Within PBEsol, Mo2N [P63/mmc] is found to have a resistivity from phonons at 300 K (in the basal plane) of 30.40 μΩ cm, a resistivity from phonons at 300 K (along c) of 25.96 μΩ cm, an electron-phonon coupling constant λ of 0.796 and an electrons' mean free path at 300 K of 2.711 nm. Within r²SCAN, PtZrBa [P4/nmm] is found to have a resistivity from phonons at 300 K (in the basal plane) of 34.05 μΩ cm, a resistivity from phonons at 300 K (along c) of 64.48 μΩ cm, an electron-phonon coupling constant λ of 0.464 and an electrons' mean free path at 300 K of 4.063 nm. AgSc3Mg2 [P4/mmm] was studied in r²SCAN, where its resistivity from phonons at 300 K (in the basal plane) equals 29.58 μΩ cm, its resistivity from phonons at 300 K (along c) equals 33.60 μΩ cm, its electron-phonon coupling constant λ equals 0.346 and its electrons' mean free path at 300 K equals 4.539 nm. Within PBEsol, ZnSiAs2 [R3m] (remark: doubtful) is found to have a resistivity from phonons at 300 K (in the basal plane) of 60.78 μΩ cm, a resistivity from phonons at 300 K (along c) of 158.2 μΩ cm, an electron-phonon coupling constant λ of 0.236 and an electrons' mean free path at 300 K of 9.276 nm. Within r²SCAN, ZnRuY2 [P4/mmm] is found to have a resistivity from phonons at 300 K (in the basal plane) of 21.06 μΩ cm, a resistivity from phonons at 300 K (along c) of 19.02 μΩ cm, an electron-phonon coupling constant λ of 0.487 and an electrons' mean free path at 300 K of 6.224 nm. AlZr6C [R-3] (on the lattice of Zr6AlO) was studied in PBEsol, where its resistivity from phonons at 300 K (in the basal plane) equals 112.0 μΩ cm, its resistivity from phonons at 300 K (along c) equals 105.0 μΩ cm, its electron-phonon coupling constant λ equals 0.745 and its electrons' mean free path at 300 K equals 1.647 nm. CuTa [P4/mmm] was studied in r²SCAN, where its resistivity from phonons at 300 K (in the basal plane) equals 12.10 μΩ cm, its resistivity from phonons at 300 K (along c) equals 27.30 μΩ cm, its electron-phonon coupling constant λ equals 0.611 and its electrons' mean free path at 300 K equals 5.253 nm. Within PBEsol, K [Im-3m] (-1% biaxial strain in the (001) plane) is found to have a resistivity from phonons at 300 K (in the basal plane) of 5.811 μΩ cm, a resistivity from phonons at 300 K (along c) of 5.749 μΩ cm, an electron-phonon coupling constant λ of 0.130 and an electrons' mean free path at 300 K of 37.86 nm. In the lab, unstrained K (Im-3m) shows a resistivity of 7 μΩ cm (273 K), a resistivity of 7.39 μΩ cm (polycrystal, 298 K) and an electron–phonon coupling constant of 0.13 (empirical, from tunnelling, Tc and specific heat).